AsBi2Ni4P3Sb2 (P1) was studied in PET-OMat-S (machine-learned potential), where its compression modulus equals 103 GPa.

Within r²SCAN+rVV10, AsFe3 (P63/mmc) is found to have a magnetic moment per atom of 2.05 Bohr magnetons per atom.

Within HSE12s, OSiZr3 (Cmcm) is found to have a calculated band gap of 0.00 eV.

A neutral Ge-on-Pd antisite (site 1 of 3) in Ca2ScPd4Ge3 (P-4m2) (30-atom cell) was studied in DFT-PBEsol, where its average DOS within approximately ±0.4 eV of the Fermi level equals 0.535 states/eV per atom.

A freestanding sheet of PtS2Se2Sn (Cm) (2 layers) was studied in HSE06+D3 (remark: doubtful), where its valence band maximum below the vacuum level equals 5.66 eV.

Within PBEsol+DMFT, Mn7As3P (Amm2) is found to have a long-time d-shell moment in the paramagnet (maximum over sites) of 3.826 Bohr magnetons and a maximum instantaneous local moment of a d shell of 3.933 Bohr magnetons.

Within DFT-r2SCAN, substitutional Ga on the Al site in AlFeGe (P42/mmc) (25% Ga) is found to have an average DOS within approximately ±0.4 eV of the Fermi level of 0.598 states/eV per atom.

Within DFT-r2SCAN, BaCa2PSb (P4mm) is found to have a single-crystal elastic constant C44 of 7.83 GPa, a Poisson's ratio (Voigt–Reuss–Hill average) of 0.318, a longitudinal sound speed in the polycrystalline material of 3.702 km s⁻¹, a transverse acoustic velocity vT in polycrystalline form of 1.913 km s⁻¹ and a ΘD (elastic) of 188.9 K.

Within PET-OMAD-S (machine-learned potential), Ir2Rh3 (P21/m) is found to have an E_f of -0.02 eV per atom.

Within PET-OMAD-S (machine-learned potential), substitutional Pb on the In site in AsGaInSb (P3m1) (1 in 9) is found to have a substitution energy E_sub of 0.94 eV.

Within DFT-r2SCAN, Ag2GeMgO4 (I-4) is found to have an atomic volume of 13.7 Å³/atom.

BeS2Se2Zn3 (R3m) was studied in SG4, where its mean clamped-ion dielectric constant equals 6.434 and its n∞ (orientational average) equals 2.537.

Within DFT-PBEsol, a neutral missing Ga atom (site 2 of 2) in CsGaSe2 (C2) (32-atom cell) is found to have a calculated widest band gap in the vicinity of the Fermi level of 1.278 eV and a calculated energy separation between the highest filled and lowest empty states of 0.026 eV.

Within DFT-PBEsol, a neutral missing Zn atom (site 2 of 4) in ordered Hf0.25Zr0.75Zn2 (P3m1) (36-atom cell, from the pure elements) is found to have a formation enthalpy of 2.10 eV.

Within MACE-MPA-0+D3(BJ) (machine-learned potential), Bi2O4Sr (C2/m) is found to have an atomic volume of 18.3 Å³/atom.

Within DFT-r2SCAN, the (11-20) facet of CsS2Sm (R-3m) (4.2 Å film) is found to have a valence band maximum below the vacuum level of 4.92 eV.

Ni5O8 (C2/m) was studied in PBEsol+SOC (remark: not the ground state), where its magnetic moment per atom equals 0.28 Bohr magnetons per atom.

Ag13Bi6Mn2O18 (R3m) (close pair) was studied in DFT (LDA) (remark: doubtful: it includes the strain energy of another functional's geometry), where its binding energy Eb of the defect pair (negative for attraction) equals 1.041 eV.

The (100) facet of C3GeSi4 (Pmn21) (8.0 Å film) was studied in DFT-HSE06, where its calculated minimum direct band gap equals 1.246 eV.

A neutral missing In atom (site 3 of 3) in Ag2In (P-6m2) (48-atom cell, Ag-rich) was studied in PET-MAD-S 1.6 (machine-learned potential), where its formation enthalpy equals 0.51 eV.

The (010) surface of Ba3WO6 (C2/m) (6.1 Å film) was studied in HSE12, where its valence band maximum below the vacuum level equals 5.39 eV.

Within PET-OMAD-S (machine-learned potential), AsGeMgP (I212121) is found to have an E_f of -0.26 eV per atom.

Within DFT-r2SCAN, a neutral missing Nb atom (site 1 of 2) in C7Nb2Ta4Ti (Cm) (42-atom cell) is found to have an average outward breathing displacement of the defect's nearest neighbours of 0.035 Å and a largest atomic shift in the host crystal of 0.121 Å.

The (100) surface of Rh2AsBi (P21/c) (7.6 Å film) was studied in DFT-r2SCAN, where its surface energy equals 0.63 J m⁻².

The (10-10) facet of HfInPd (P-62m) (6.6 Å film) was studied in DFT-PBEsol, where its average DOS within approximately ±0.2 eV of the Fermi level equals 1.014 states/eV per atom.

Within DFT-r2SCAN, substitutional Sb on the Ge site (site 7 of 7) in Ge7Si6Sn (Cm) (1 in 21) is found to have a length of lattice vector a of 17.30 Å, a cell parameter along the b axis of 4.011 Å, a lattice constant c of 9.747 Å, an average distance from the dopant site to its 4 nearest neighbors of 2.590 Å and a volume change per atom of 0.932 %.

The (100) facet of CrV8 (I4/mmm) (8.8 Å film) was studied in DFT-PBEsol, where its surface energy equals 2.76 J m⁻².

GeSc2SiTi2 (Imma) was studied in revTPSS, where its average DOS within approximately ±0.4 eV of the Fermi level equals 0.887 states/eV per atom.

Within DFT-r2SCAN, substitutional Pt on the Co site (site 1 of 4) in Co7Ge4 (P-6m2) (1 in 21) is found to have an average DOS within approximately ±0.4 eV of the Fermi level of 0.768 states/eV per atom, an electron spin polarization in an energy window around EF of -39.98 %, a total magnetic moment per cell of 17.4 Bohr magnetons and a maximum local spin moment of 1.667 Bohr magnetons.

Within WC, substitutional Ag (site 1 of 3) in open-framework silicon (Si24) (Cmcm) (2.78% Ag) (remark: doubtful: the moment doesn't fit the electron count, so bands are partly filled on this k-mesh) is found to have a total magnetic moment per cell of 0.698 Bohr magnetons and a maximum local spin moment of 0.056 Bohr magnetons.

AuBaPb6 (P4/mmm) was studied in DFT-PBEsol, where its calculated band gap equals 0.00 eV.

A neutral Nb vacancy in NbWS4 (P1) (36-atom cell, from the pure elements) was studied in DFT-r2SCAN (remark: doubtful: it includes the strain energy of another functional's geometry), where its formation enthalpy equals 7.10 eV.